Task: estimate the HSEsol result for Bi on B's site in cubic BAs (space group F-43m) (in its lowest form at each charge) (remark: not checked against measurements).
Answer: charge-state transition level (+1/0) referenced to the VBM 1.02 eV, dε(+1/0)/dP, referenced to the VBM -4 meV/GPa and pressure coefficient of the (+1/0) transition level relative to the conduction band, as depth below the CBM -2 meV/GPa